First-principles data

Formula; Space group; Case; Theory; Result
BeSe; P-3m1; -; LDA; hole mass (harmonic mean over directions) 0.452 m_e
ZrSeTe; P3m1, no. 156; (0001) biaxial strain, ε = +1.2%; r2SCAN+rVV10; volume 28.8 Å³/atom
Nb8Ni3Pd; C2/m, no. 12; -; MACE-MPA-0 (machine-learned potential); formation energy -0.11 eV/atom
TaPt2Pd; Pmmn, no. 59; -; HSE; density of states within about 0.2 eV of the Fermi level 0.299 states/eV per atom